{"formula": "Mo2RuTe4", "sg": "P-1", "xc": "PET-OMat-S (machine-learned potential)", "formation energy [eV atom⁻¹]": -0.31}
{"formula": "LiCuBi2O2S2", "sg": "#115", "xc": "rev-vdW-DF2", "formation energy [eV atom⁻¹]": -1.06}
{"formula": "Ga6N2P3Sb", "sg": "#6", "xc": "SCAN", "remark": "doubtful: it includes the strain energy of another functional's geometry", "formation energy [eV atom⁻¹]": -0.19}
{"formula": "In4SnC2Se", "sg": "#187", "xc": "HSE", "remark": "doubtful: it includes the strain energy of another functional's geometry", "formation energy [eV atom⁻¹]": 0.58}
{"formula": "In2GaBAs4", "sg": "#121", "xc": "GGA-PBEsol", "formation energy [eV atom⁻¹]": -0.05}
{"formula": "Ru8Si", "sg": "#139", "xc": "MACE-MPA-0 (machine-learned potential)", "formation energy [eV atom⁻¹]": 0.01}
{"formula": "Sr4SO3", "sg": "P-43m", "xc": "MACE-MPA-0 (machine-learned potential)", "formation energy [eV atom⁻¹]": -2.45}
{"formula": "4H-SiC", "case": "initial structure: P63mc, variant 1", "xc": "GGA-PBEsol", "formation energy [eV atom⁻¹]": -0.27, "observed": "formation enthalpy -66.6 kJ/mol (4H)"}
{"formula": "Zr3TaMo8", "sg": "#160", "xc": "HSE", "formation energy [eV atom⁻¹]": -0.10}
{"formula": "ZrNiSi", "sg": "#62", "xc": "r²SCAN", "formation energy [eV atom⁻¹]": -0.94}
{"formula": "Sc2FeIr", "sg": "#123", "xc": "GGA-PBEsol", "formation energy [eV atom⁻¹]": -0.55}
{"formula": "Zr2IrRh3", "sg": "#166", "xc": "HSE", "remark": "doubtful: it includes the strain energy of another functional's geometry", "formation energy [eV atom⁻¹]": -0.75}